YMg2Au4In [R-3m] by DFT (r2SCAN) -> ratio of absorption cross-section to particle volume for a small sphere suspended in water at wavelengths of 400 to 700 nm 15 μm²/μm³, ratio of absorption cross-section to particle volume for a small sphere suspended in water at wavelengths of 700 to 1350 nm 3.7 μm²/μm³
CaIrAl5 [P4/mmm] by DFT (r2SCAN) -> ratio of absorption cross-section to particle volume for a small sphere suspended in water at wavelengths of 400 to 700 nm 17 μm²/μm³, ratio of absorption cross-section to particle volume for a small sphere suspended in water at wavelengths of 700 to 1350 nm 5.0 μm²/μm³